Computed values

Mn_La in hexagonal lanthana (charge +2, spin 1, about C3v symmetry, nucleus: La with 7 O at 2.32 to 2.85 Å, 3.43 Å from the atom with the most spin, mean of 3 alike) was studied in r2SCAN on HSE06 geometries (remark: hardly checked against measurements for such a metal; the isotropic part lacks core polarization), where its ¹³⁹La isotropic hyperfine coupling constant equals 20.9 MHz and its ¹³⁹La dipolar hyperfine term A_dip (A∥ = A_iso + 2A_dip) equals 2.65 MHz.

Within DD-PBE0 on HSE06 geometries, a W_Hf-La_Zr pair in ordered Hf₀.₅Zr₀.₅O₂ (space group Pc) (polar orthorhombic phase, Hf and Zr in alternate (001) planes, charge -2, spin 3/2, about C1 symmetry, nucleus: La with 8 O at 2.21 to 2.83 Å, part of the defect, 3.65 Å from the atom with the most spin) (remark: hardly checked against measurements for such a metal; the isotropic part lacks core polarization) is found to have a ¹³⁹La isotropic hyperfine coupling constant of -0.38 MHz and a ¹³⁹La dipolar hyperfine term A_dip (A∥ = A_iso + 2A_dip) of -0.25 MHz.

Within r2SCAN on HSE06 geometries, a W_Hf-La_Hf pair in monoclinic hafnia (charge -1, spin 1, about C1 symmetry, nucleus: La with 7 O at 2.24 to 2.45 Å, part of the defect, 3.36 Å from the atom with the most spin) (remark: hardly checked against measurements for such a metal; the isotropic part lacks core polarization) is found to have a ¹³⁹La isotropic hyperfine coupling constant of 4.58 MHz and a ¹³⁹La dipolar hyperfine term A_dip (A∥ = A_iso + 2A_dip) of 0.53 MHz.